Simulation summary

| compound | space group | system | method | remark | result |
|---|---|---|---|---|---|
| hydroxylated monoclinic ZrO2 (-111) surface with a bridging OH density of 4.5 nm⁻² | - | reaction O-H* + MoCl5 → O-MoCl4* + HCl at a full inhibitor layer of butylphosphonic acid (bound by BuPO3H2 + OH* → PC4H10O3* + H2O; 4.5 per nm²), less one molecule per cell,, 1.33 nm² surface unit cell, gas-phase pressure of 10 Pa | transition-state theory on optB88-vdW//r2SCAN+rVV10 | not checked against measurements; a surface atom is drawn up, over an unknown barrier; an unconfirmed saddle; other bonds change too; the reference layer relaxed to a lower form; the separated products may be too high; with estimated vibrations | log10 of the site-normalized net reaction rate in s⁻¹ at 250 °C, with competing channels neglected -8.7; log10 of the site-normalized net reaction rate in s⁻¹ at 400 °C, with competing channels neglected -6.9; log10 of the site-normalized net reaction rate in s⁻¹ at 550 °C, with competing channels neglected -5.7 |
| decomposition of surface-bound CH3CNC to surface-bound CH2CNC and hydrogen adatom on Ru(0001) | - | - | rev-vdW-DF2 | this method missed its lab check | ETS − EIS, with the adsorbed reactant as initial state 0.37 eV |
| TiO2/HfO2 superlattice (anatase structure, (001) orientation) | - | 2 and 2 cation planes in turn, stress-free, space group P21/m, the ideal anatase cell's axes a ≤ b, single domain at 0 K and fixed strain | r2SCAN+rVV10 with PBEsol's Born charges and ε∞ | this method missed its lab check | average static dielectric constant 28.5; ε⊥(ω = 0) normal to the layers 16.6; static dielectric tensor component εaa 46.0; b-axis static dielectric constant 22.7; total (ionic + electronic) dielectric constant in the c direction 16.9 |
| gaseous Co(C2H4) | - | name: (ethylene)cobalt | ωB97M-V//ωB97X-D3(BJ) | not checked against measurements; a ground state's spin is unsure; spin-contaminated | adiabatic ionization energy 5.99 eV; vertical electron affinity 0.30 eV; adiabatic electron affinity EA_ad 0.38 eV; anion vertical detachment energy 0.35 eV |
| Lu-doped layered hexagonal Al0.83Sc0.17N (4.17% of cation sites, layers held flat) | - | σ = 0, single SQS configuration, Al38Sc8Lu2N48 | r2SCAN+rVV10 | not checked against measurements | a 3.383 Å; unit-cell parameter c 4.259 Å |
| AlN | - | complex of an O-for-N substitution and a Ga-for-Al substitution, net charge +1 e | r²SCAN | such values missed their lab check, which had only other elements | ΔEB(Al 2p) relative to the perfect crystal (initial state, mean of 3 atoms 2.5 Å from the defect centre) 1.03 eV; ΔEB(Al 2p) relative to the perfect crystal (initial state, mean of 2 atoms 3.7 Å from the defect centre) 0.41 eV; ΔEB(Al 2p) relative to the perfect crystal (initial state, mean of 2 atoms 3.9 Å from the defect centre) 0.41 eV |
| reconstruction of the F-bearing fluorinated (10-10) face of hexagonal wurtzite ZnO, after HF adsorption (3.0 molecules nm⁻²) | - | removal of one surface atom as ZnF2(g), surface unit cell of 1.34 nm² | RPBE//r2SCAN+rVV10 | not checked against measurements; a rebuilt layer, which a real surface needn't reach; an upper bound | energy of removal at the most favourable site found, using surface ligands where any are needed 1.90 eV |
| the reaction NiCp2* + O* → Ni(cyclo[CCHCHCHCH])(Cp)* + OH* on Ni(111) | - | - | RPBE//rev-vdW-DF2 | - | reaction barrier referenced to the separately adsorbed reactants 1.32 eV |
| SrMgPt | Pnma | r²SCAN geometry, b < a < c setting | r2SCAN + spin-orbit coupling | - | product of bulk resistivity and electron mean free path for current along a, with constant mean free path 28.5 ×10⁻¹⁶ Ω m²; b-axis ρ₀λ figure of merit in the constant-mean-free-path approximation 22.9 ×10⁻¹⁶ Ω m²; product of bulk resistivity and electron mean free path for current along c, with constant mean free path 27.1 ×10⁻¹⁶ Ω m²; ρλ (constant λ, from direction-averaged σ) 25.9 ×10⁻¹⁶ Ω m² |
| Si | - | Se-vacancy complex, spin-polarized, total moment 1 μB at charge state +1 and 2 μB at charge state 0 | HSE06 | the spin is unsure; such values missed their lab check | photoluminescence linewidth at 0 K for recombination of a conduction-band electron with the defect in charge state +1 0.13 eV |
| AgCl(100) slab | - | reaction Ag* + Cl* + SMe2(g) → Ag vacancy + AgCl(SMe2)(g) at a top Ag atom (originally bonded to 4 Cl), surface unit cell of 1.81 nm² | rev-vdW-DF2//r2SCAN+rVV10 | not checked against measurements; the whole slab distorted, so it may not be the real surface | overall reaction energy per atom removed 0.94 eV |
| bare TiN(100) | - | reaction [C4H10O3Si]H* + Ru(EtCp)2 → [C4H10O3Si]Ru(EtCp)* + EtCpH (Ru(EtCp)2 = bis(ethylcyclopentadienyl)ruthenium) at a full inhibitor layer of butyltrihydroxysilane (bound by Si(nBu)(OH)3 → SiC4H11O3* + ½ H2; 5.6 per nm²), 1.78 nm² cell, gas at 10 Pa | transition-state theory on rev-vdW-DF2//r2SCAN+rVV10 | not checked against measurements; from a constrained structure, not a true saddle; its electronic state is in doubt; with estimated vibrations | Arrhenius activation energy referenced to the adsorbed state at 250 °C 8.76 eV; lg(k/s⁻¹) for the reaction starting from the adsorbed state, 250 °C -70.9 |